First-principles data

With ωB97X-D3(BJ), we obtain for a gas-phase ligand-exchange intermediate (reactants Co(CH2CHCH2)(CO)3 + BCl3, products CoCl(CO)3 + BCl2CH2CHCH2) (S = 0, new bonds formed and old bonds not yet broken) a Co-C distance (bond that the reaction breaks) of 2.12 Å, a Co-C Mayer bond order (bond that the reaction breaks) of 1.13, a B-Cl distance (bond that the reaction breaks) of 2.07 Å, a B-Cl Mayer bond order (bond that the reaction breaks) of 0.67, a Co-Cl distance (bond that the reaction forms) of 2.27 Å and a Co-Cl Mayer bond order (bond that the reaction forms) of 0.70.